When Be$_2$Cd$_2$HgS$_5$ (No. 160) is calculated with HSE06, the computed band gap is 1.7 eV.
We ran rMS-RPBEl on La4Au2Zn5Ag (Fmm2) and found that its computed band gap is 0.0 eV.
When B$_4$PAsSb$_2$ (No. 25) (under 6 GPa pressure) is calculated with PET-OMat-S (machine-learned potential), the volume is 15 Å³/atom.
When NiCu (Pm-3m) (on the lattice of PdCu) is calculated with PBEsol, the density of states within about 0.2 eV of the Fermi level is 1.854 states/eV per atom, the mean Fermi velocity is 1.646 10⁵ m/s, the spin polarisation near the Fermi level is -50.71 % and the largest spin moment on one atom is 0.204 μB.
When LiY$_2$Ag (No. 123) is calculated with HSE06 (remark: without LO-TO splitting), the top optical phonon is 340 cm-1.
We ran PET-MAD-S 1.6 (machine-learned potential) on LuVN$_2$ (No. 194) and found that its lowest optical phonon at the zone centre (negative if imaginary) is 84.79 cm⁻¹.
We ran r2SCAN on CdZn$_3$SeTe$_3$ (No. 38) and found that its computed smallest direct gap is 0.734 eV.
We ran PBEsol on Hf$_3$Zn$_2$In (No. 123) and found that its bulk modulus is 115 GPa.
When ZnHfS3 (R-3c) is calculated with LDA, the energy of formation is -1.3 eV/atom.
We ran PBEsol on Sc$_2$CaSnO$_6$ (No. 146) and found that its static permittivity is 16.
When KNaMg$_2$P$_2$ (No. 99) is calculated with PBEsol, the lattice constant a is 4.356 Å, the lattice constant c is 7.236 Å, the density is 2.088 g/cm³ and the mean distance to the nearest neighbour is 2.799 Å.
We ran PBEsol on Ga$_4$BAs$_5$ (No. 160) (-0.5% [11-20] uniaxial strain) and found that its energy relative to the unstrained cell is 0.173 meV/atom and its uniaxial stress, positive in tension is -0.556 GPa.